reaction TaBr5* → TaBr4* + Br* on Al-terminated Al3Ta(110) precovered with 7.2 CH3 per nm², slab cell with a surface area of 1.4 nm²
functional: rev-vdW-DF2
remark: this method missed its lab check on clean surfaces' barriers; the layer has a lower arrangement that the search missed; the layer rearranges into a lower form than its reference; no saddle was found on the path; it binds differently on the clean surface
change in peak energy of the proposed reaction pathway from the clean surface, both referenced to the gas phase: 2.49 eV